With r2SCAN + harmonic transition-state theory, we obtain for a Si dangling bond (backed by three Si, a model of the Pb1 centre) near the interface of SiO2/Si(001) (model 2) (1.1 Å into the Si from interface 2, total charge 0, reaction: Si-H → H in one of that atom's back bonds) (remark: one path at one site in one model; the bonds that change differ from those named; an end point may not be fully relaxed; more than one step, with one saddle converged; only H's modes are counted; no tunnelling; the same calculation in HSE06 missed its lab check) a forward H/D kinetic isotope effect at 125 °C of 1.9 and a forward H/D kinetic isotope effect at 400 °C of 1.6.